At the N12 level, FeSr3O in Pm-3m shows a DOS within ~0.4 eV of EF of 1.324 states/eV per atom, a spin polarization around the Fermi energy of -61.33 %, a largest normal-mode wavenumber at the simulation cell's Brillouin-zone center of 299.1 1/cm and a maximum local spin moment of 2.629 Bohr magnetons.
According to HSE06 hybrid DFT, GaB2N2As in P3m1 (at the lattice parameters of GaB2N2P) has a DOS within ~0.4 eV of EF of 0.096 states/eV per atom.
According to r2SCAN meta-GGA, Al9Sc2Zr in P-3m1 has a DOS within ~0.4 eV of EF of 0.315 states/eV per atom, a G_VRH of 77.30 GPa, an E_VRH of 184.5 GPa, a largest normal-mode wavenumber at the simulation cell's Brillouin-zone center of 346.3 1/cm, a Poisson's ratio (Hill) of 0.194 and a longitudinal sound velocity vl (polycrystalline) of 7.682 km s⁻¹.
According to HSE06 hybrid DFT, Mn9CoPt2 in P-3m1 (remark: not the ground state) has a DOS within ~0.4 eV of EF of 0.376 states/eV per atom and a spin polarization around the Fermi energy of 5.15 %.
At the SOGGA level, Hf5S3Se5Te2 in P3m1 (+1.5% (0001) biaxial strain) shows a DOS within ~0.4 eV of EF of 0.230 states/eV per atom.
According to optB88-vdW, RuNi3Nb8 in C2/m has a DOS within ~0.4 eV of EF of 0.997 states/eV per atom.
According to DFT (PBEsol), Al2CuCo2 in Cm has a DOS within ~0.4 eV of EF of 0.874 states/eV per atom, a spin polarization around the Fermi energy of -32.63 %, a largest normal-mode wavenumber at the simulation cell's Brillouin-zone center of 445.7 1/cm and a maximum local spin moment of 1.083 Bohr magnetons.
At the HSE06 hybrid DFT level, AlPd2Pt in I4/mcm shows a DOS within ~0.4 eV of EF of 0.422 states/eV per atom.
According to HSE06 hybrid DFT, Ir3Fe in P4/mmm has a DOS within ~0.4 eV of EF of 0.703 states/eV per atom and a maximum local spin moment of 3.644 Bohr magnetons.
According to r2SCAN meta-GGA, PtAu3 in P4/mmm has a DOS within ~0.4 eV of EF of 0.410 states/eV per atom.
At the AM05 level, Co3MoCr2Ta6 in Immm shows a DOS within ~0.4 eV of EF of 0.789 states/eV per atom, a spin polarization around the Fermi energy of 17.03 % and a maximum local spin moment of 0.952 Bohr magnetons.
At the r2SCAN meta-GGA level, HgZnNi2Pt8 in I4/mmm shows a DOS within ~0.4 eV of EF of 0.672 states/eV per atom, a spin polarization around the Fermi energy of -23.88 % and a maximum local spin moment of 1.077 Bohr magnetons.
According to HSE06+D3(BJ), CuAg3Br4Cl4 in C2/m has a DOS within ~0.4 eV of EF of 0.267 states/eV per atom, a spin polarization around the Fermi energy of -15.83 % and a maximum local spin moment of 0.648 Bohr magnetons.